First-principles data

[r2SCAN ΔSCF on r2SCAN+rVV10 geometries] clean Pt(111) surface, surface Pt atom (bonded to 2 H and 9 Pt; 0.1 Å above the adsorbate-free surface's top heavy atom; one of 2 alike) beside reacted Si2H6 (split into 2 × SiH (on Pt) and 4 × H (on Pt)), surface concentration Γ = 0.94 nm⁻² (remark: its lab check passed, but had no case like this; other products may be lower): core-level Pt 4f7/2 binding energy (from the Fermi level, calibrated to one measured line) = 71.02 eV, core-level Pt 4f7/2 binding-energy shift (relative to the substrate's own line) = -0.04 eV, initial-state part of the Pt 4f7/2 shift (relative to the substrate's own line) = -0.30 eV, final-state (screening) part of the Pt 4f7/2 shift (relative to the substrate's own line) = 0.26 eV